Calculated properties

Formula & Symmetry & System & Theory & Remark & Nearest-neighbor Nb-O distance (charge state 0) [Å] & Niobium displacement from the lattice site in the 0 charge state [Å] \\
\hline
rhombohedral ordered PbZr$_{0.5}$Ti$_{0.5}$O$_{3}$ & R3m & Nb$_{\mathrm{Ti}}$ center & r2SCAN & this charge state isn't settled & 1.92 & 0.02 \\